Computed values

BaSrCuSi (R3m) was studied in r2SCAN+rVV10, where its density equals 3.95 g/cc, its energy above the lowest-energy combination of other phases equals 45 meV/atom, its cohesion energy equals 3.61 eV atom⁻¹ and its density of states at the Fermi energy equals 0.68 per eV per atom.
Within r2SCAN, MgAl2SiN4 (Pmn21) is found to have a total magnetic moment per atom of 0.00 μ_B/atom.
Within PBEsol, the cubic ScTaRu$_{2}$ (331) surface (Fm-3m) is found to have a workfunction of 3.98 eV.
tetragonal TiWN$_{2}$ (P4/mmm) was studied in r2SCAN, where its average volume per atom equals 9.8 Å³ per atom.
bct Fe$_{3}$B was studied in r2SCAN, where its bulk modulus B equals 190 GPa.
Within Meep, on r2SCAN+U with the gap of HSE06, V3O7(OH) (P21/m) is found to have a wire-grid polarizer extinction ratio at 248 nm of 26.7 dB and a transmittance of the wire-grid polariser at a wavelength of 248 nm of 47 %.
triclinic Na$_{4}$Bi$_{2}$O$_{5}$ (P-1) was studied in r2SCAN, where its bulk modulus B equals 43 GPa.
Within Meep, on PBEsol, cubic ScZr$_{3}$N$_{4}$ (Pm-3m) (gap: HSE06, wavelength: 365, period: 100, width: 30, height: 150) is found to have a wire-grid ER (365 nm) of 5.1 dB and a transmittance of the wire-grid polarizer at 365 nm of 78 %.